Computed values

According to HSE06, Cs4OCl2 (C2/m) has a calculated direct gap Eg^dir of 3.13 eV.

At the HSE06 level, ZnCsPS4 (I222) shows a calculated direct gap Eg^dir of 4.00 eV.